{"compound": "monoclinic Cu₄ScInAl₂S₄Se₄", "space_group": "C2, no. 5", "method": "r²SCAN", "directionally averaged hole effective mass (harmonic mean) [mₑ]": 0.912, "Cu₂InAlS₂Se₂–Cu₂ScAlS₂Se₂ mixing energy (C2 endmembers as reference) [meV/atom]": 0.324}
{"compound": "triclinic Ge₄Te₃SSe₄", "space_group": "P1, no. 1", "method": "r2SCAN+D3(BJ)", "directionally averaged hole effective mass (harmonic mean) [mₑ]": 1.282}
{"compound": "rhombohedral CsRb₂Ag₃AsP", "space_group": "R3m, no. 160", "method": "TM", "directionally averaged hole effective mass (harmonic mean) [mₑ]": 0.555, "CsRb₂Ag₃As₂–CsRb₂Ag₃P₂ mixing energy (R-3m endmembers as reference) [meV/atom]": 0.938}
{"compound": "Na2AgAsS4", "space_group": "I-4", "method": "DFT-LDA", "directionally averaged hole effective mass (harmonic mean) [mₑ]": 1.272}